Simulation summary

CaTm2S4 in Pnma was studied in r2SCAN, where its average vibrational frequency of the calcium atoms equals 168 cm⁻¹, its average vibrational frequency of the thulium atoms equals 107 cm⁻¹ and its average vibrational frequency of the sulfur atoms equals 236 cm⁻¹.

Ba3Fe2SnO9 in P-3m1 was studied in r2SCAN+U, where its average vibrational frequency of the barium atoms equals 119 cm⁻¹, its average vibrational frequency of the iron atoms equals 240 cm⁻¹, its average vibrational frequency of the tin atoms equals 205 cm⁻¹ and its average vibrational frequency of the oxygen atoms equals 331 cm⁻¹.

LaOI in P4/nmm was studied in r2SCAN+rVV10, where its average vibrational frequency of the lanthanum atoms equals 135 cm⁻¹, its average vibrational frequency of the oxygen atoms equals 366 cm⁻¹ and its average vibrational frequency of the iodine atoms equals 78 cm⁻¹.

Cd2OSe in Cmc2_1 was studied in r2SCAN, where its average phonon frequency equals 177 cm⁻¹, its Debye temperature θ_D from the average phonon frequency equals 340 K, its largest gap in the vibrational density of states (VDOS) equals 88 cm⁻¹, its zero-point energy correction equals 32.9 meV/atom and its specific heat at constant volume at 298 K equals 0.286 kJ/(kg K).

Ni2Ge3O8 in C2/m was studied in r2SCAN+U, where its average vibrational frequency of the nickel atoms equals 220 cm⁻¹, its average vibrational frequency of the germanium atoms equals 285 cm⁻¹ and its average vibrational frequency of the oxygen atoms equals 508 cm⁻¹.

Cu2Al2TeSe3 in C2 was studied in r2SCAN, where its average vibrational frequency of the copper atoms equals 116 cm⁻¹, its average vibrational frequency of the aluminum atoms equals 300 cm⁻¹, its average vibrational frequency of the tellurium atoms equals 123 cm⁻¹ and its average vibrational frequency of the selenium atoms equals 157 cm⁻¹.

Within r2SCAN+U, FeB2O4 in P-1 is found to have an average vibrational frequency of the iron atoms of 198 cm⁻¹, an average vibrational frequency of the boron atoms of 834 cm⁻¹ and an average vibrational frequency of the oxygen atoms of 579 cm⁻¹.

CuBSe2 in C2/m was studied in r2SCAN, where its average vibrational frequency of the copper atoms equals 137 cm⁻¹, its average vibrational frequency of the boron atoms equals 598 cm⁻¹ and its average vibrational frequency of the selenium atoms equals 154 cm⁻¹.

Er2Cu(SO4)2(TeO3)2 in P-1 was studied in r2SCAN, where its average vibrational frequency of the erbium atoms equals 128 cm⁻¹, its average vibrational frequency of the copper atoms equals 207 cm⁻¹, its average vibrational frequency of the tellurium atoms equals 188 cm⁻¹, its average vibrational frequency of the sulfur atoms equals 687 cm⁻¹ and its average vibrational frequency of the oxygen atoms equals 481 cm⁻¹.

Within r2SCAN+U, Bi2MnSnO6 in R3 is found to have an average vibrational frequency of the bismuth atoms of 99 cm⁻¹, an average vibrational frequency of the manganese atoms of 192 cm⁻¹, an average vibrational frequency of the tin atoms of 206 cm⁻¹ and an average vibrational frequency of the oxygen atoms of 377 cm⁻¹.

Within r2SCAN+rVV10, CrPS4 in C2/m is found to have an average vibrational frequency of the chromium atoms of 234 cm⁻¹, an average vibrational frequency of the phosphorus atoms of 399 cm⁻¹ and an average vibrational frequency of the sulfur atoms of 265 cm⁻¹.

Dy2O2(SO4) in C2/c was studied in r2SCAN, where its average vibrational frequency of the dysprosium atoms equals 137 cm⁻¹, its average vibrational frequency of the sulfur atoms equals 700 cm⁻¹ and its average vibrational frequency of the oxygen atoms equals 495 cm⁻¹.